Simulation summary

the reaction Ru(C6H6)(chd)(g) + 5/2 (CH3)3CNH2(g) → Ru(s) + 39/4 C2H4(g) + 5/2 HCN(g) (chd: 1,3-cyclohexadiene) was studied in r²SCAN+rVV10//rev-vdW-DF2 (remark: this method missed its lab check, putting depositions too far uphill), where its ΔE_rxn (electronic) equals 11.72 eV, its free energy of reaction, ΔGr, at 200 °C and a partial pressure of 1 bar for each gas equals 3.74 eV, its free energy of reaction, ΔGr, at 300 °C and a partial pressure of 1 bar for each gas equals 2.27 eV and its free energy of reaction, ΔGr, at 400 °C and a partial pressure of 1 bar for each gas equals 0.81 eV.